Calculated properties

gold gallium sulfide (AuGaS₂) (Cc) | hybrid DFT (HSE06) | a-axis length: 8.623 angstrom | cell parameter along the b axis: 8.730 angstrom | lattice parameter c: 6.362 angstrom | density: 6.065 g/cm³ | average nearest-neighbor distance: 2.299 angstrom | angle between the a and c axes of the conventional cell: 130.8 °